Simulation summary

compound	space group	method	heat of formation [eV atom⁻¹]	experimental value
Mg2Ga2O5	R3m	r2SCAN	-2.39	-
Nb2AuC	R-3m	LDA	-0.49	-
TiRu4Zn2Ge	P4/mmm	r2SCAN	-0.32	-
LaN	I-43m	r2SCAN	-1.29	LaN (Fm-3m): formation enthalpy = -71.5 kcal/mol (298 K)
VCu3	Pm-3m	PBEsol	0.26	-
IrAsTe	P2_13	vdW-DF2	-0.29	-
YLiSTe	R-3m	PBEsol	-1.58	-
MgLaAg2	R-3m	SCAN+rVV10	-0.33	-